Simulation summary

## gas-phase dissociative ionization e⁻ + RhCp(CO)(thf) → Rh(CO)(thf) + Cp⁺ + 2 e⁻, thf: tetrahydrofuran
PBE0-D3(BJ)//ωB97X-D3(BJ) results
remark: not checked against measurements
thermochemical reaction threshold ΔE(0 K): 11.07 eV

## gas-phase dissociative electron attachment e⁻ + Ni(OH)(dmamp) → Ni(OH)⁻ + dmamp, dmamp: 1-dimethylamino-2-methyl-2-propoxo
PBE0-D3(BJ)//ωB97X-D3(BJ) results
remark: not checked against measurements; a ground state's spin is unsure
thermochemical reaction threshold ΔE(0 K): 3.23 eV

## gas-phase dissociative electron attachment e⁻ + Hf(OMe)4(py) → Hf(OMe)3(py)⁻ (rearranged) + OCH3, py: pyridine
B2GP-PLYP-D3(BJ)//ωB97X-D3(BJ) results
remark: not checked against measurements
thermochemical reaction threshold ΔE(0 K): 3.62 eV

## gas-phase dissociative ionization e⁻ + CrO2(OH)(OtBu) → CrO(OH)(OtBu)⁺ + O + 2 e⁻
B2GP-PLYP-D3(BJ)//ωB97X-D3(BJ) results
remark: not checked against measurements; the double hybrid and the other functionals disagree; spin-contaminated
thermochemical reaction threshold ΔE(0 K): 15.30 eV

## gas-phase ion-pair formation e⁻ + Sc(OH)(OEt)2 → Sc(OH)(OEt)⁺ + OEt⁻ + e⁻
CCSD(T)//ωB97X-D3(BJ) results
remark: not checked against measurements
thermochemical reaction threshold ΔE(0 K): 9.24 eV

## the gas-phase dissociative ionization e⁻ + PdCl2(tmeda) → PdCl2⁺ + tmeda + 2 e⁻, tmeda: tetramethylethylenediamine
ωB97M-V//ωB97X-D3(BJ) results
remark: not checked against measurements
thermochemical reaction threshold ΔE(0 K): 13.81 eV

## gas-phase dissociative electron attachment e⁻ + GaMe2(OAc) → GaMe(OAc) + CH3⁻
CCSD(T)//ωB97X-D3(BJ) results
remark: not checked against measurements
thermochemical reaction threshold ΔE(0 K): 3.33 eV

## gas-phase dissociative ionization e⁻ + ScCp2Br → ScCpBr⁺ + Cp + 2 e⁻
B2GP-PLYP-D3(BJ)//ωB97X-D3(BJ) results
remark: not checked against measurements
thermochemical reaction threshold ΔE(0 K): 10.40 eV

## the gas-phase dissociative electron attachment e⁻ + Te(tBu)Cl → TeCl + tBu⁻
CCSD(T)//ωB97X-D3(BJ) results
remark: not checked against measurements
thermochemical reaction threshold ΔE(0 K): 2.15 eV

## the gas-phase dissociative ionization e⁻ + RhCp(NCMe) → RhCp + MeCN⁺ + 2 e⁻, NCMe: acetonitrile
r²SCAN-D4//ωB97X-D3(BJ) results
remark: not checked against measurements
thermochemical reaction threshold ΔE(0 K): 13.59 eV

## the gas-phase ion-pair formation e⁻ + VH(NHMe)3 → VH(NHMe)2⁻ + NHMe⁺ (rearranged) + e⁻
ωB97M-V//ωB97X-D3(BJ) results
remark: not checked against measurements; unsure, as CCSD(T) disagrees
thermochemical reaction threshold ΔE(0 K): 8.22 eV

## gas-phase dissociative ionization e⁻ + MnCp(CO)(PF3) → Mn(CO)(PF3)⁺ + Cp + 2 e⁻
PBE0-D3(BJ)//ωB97X-D3(BJ) results
remark: not checked against measurements; a ground state's spin is unsure
thermochemical reaction threshold ΔE(0 K): 10.03 eV

## gas-phase dissociative ionization e⁻ + Zr(OMe)4(NHMe2) → Zr(OMe)3(NHMe2)⁺ + OCH3 + 2 e⁻
B2GP-PLYP-D3(BJ)//ωB97X-D3(BJ) results
remark: not checked against measurements
thermochemical reaction threshold ΔE(0 K): 8.95 eV

## gas-phase dissociative ionization e⁻ + Fe(CO)4(PMe3) → Fe(CO)4 + PMe3⁺ + 2 e⁻
PBE0-D3(BJ)//ωB97X-D3(BJ) results
remark: not checked against measurements; the double hybrid and the other functionals disagree; a ground state's spin is unsure
thermochemical reaction threshold ΔE(0 K): 9.66 eV

## the gas-phase dissociative ionization e⁻ + Sb(NEtMe)2(OH) → Sb(NEtMe)(OH) + NEtMe⁺ (rearranged) + 2 e⁻
PBE0-D3(BJ)//ωB97X-D3(BJ) results
remark: not checked against measurements
thermochemical reaction threshold ΔE(0 K): 7.57 eV

## gas-phase dissociative ionization e⁻ + Fe(dmbd)(CO)3 → Fe(dmbd)(CO)2 + CO⁺ + 2 e⁻, dmbd: 2,3-dimethylbutadiene
B2GP-PLYP-D3(BJ)//ωB97X-D3(BJ) results
remark: not checked against measurements; the double hybrid and the other functionals disagree; a ground state's spin is unsure; spin-contaminated
thermochemical reaction threshold ΔE(0 K): 17.63 eV

## gas-phase dissociative ionization e⁻ + Hf(NH2)3(NMe2) → Hf(NH2)2(NMe2) + NH2⁺ + 2 e⁻
CCSD(T)//ωB97X-D3(BJ) results
remark: not checked against measurements
thermochemical reaction threshold ΔE(0 K): 15.66 eV

## gas-phase dissociative ionization e⁻ + P(NMe2)2 → P(NMe2) + NMe2⁺ (rearranged) + 2 e⁻
r²SCAN-D4//ωB97X-D3(BJ) results
remark: not checked against measurements
thermochemical reaction threshold ΔE(0 K): 8.62 eV

## IrF(CO)₂⁻ + CO⁺ ion-pair channel of gas-phase IrF(CO)₃ under electron impact
CCSD(T)//ωB97X-D3(BJ) results
remark: not checked against measurements
thermochemical reaction threshold ΔE(0 K): 13.47 eV

## the gas-phase ion-pair formation e⁻ + WCl4(OH) → WCl4⁺ + OH⁻ + e⁻
CCSD(T)//ωB97X-D3(BJ) results
remark: not checked against measurements
thermochemical reaction threshold ΔE(0 K): 9.89 eV

## gas-phase dissociative ionization e⁻ + LaCl2(NMe2) → LaCl2 + NMe2⁺ (rearranged) + 2 e⁻
B2GP-PLYP-D3(BJ)//ωB97X-D3(BJ) results
remark: not checked against measurements
thermochemical reaction threshold ΔE(0 K): 9.46 eV

## the gas-phase dissociative electron attachment e⁻ + Co(CF3)(CO)4 → Co(CO)4 + CF3⁻
PBE0-D3(BJ)//ωB97X-D3(BJ) results
remark: not checked against measurements; the double hybrid and the other functionals disagree
thermochemical reaction threshold ΔE(0 K): 0.40 eV

## gas-phase dissociative electron attachment e⁻ + CoCp(py) → CoCp⁻ + pyridine, py: pyridine
PBE0-D3(BJ)//ωB97X-D3(BJ) results
remark: not checked against measurements; a structure keeps a stray imaginary mode
thermochemical reaction threshold ΔE(0 K): 0.69 eV

## gas-phase dissociative ionization e⁻ + NbCl5(SMe2) → NbCl5⁺ + Me2S + 2 e⁻
ωB97M-V//ωB97X-D3(BJ) results
remark: not checked against measurements
thermochemical reaction threshold ΔE(0 K): 11.06 eV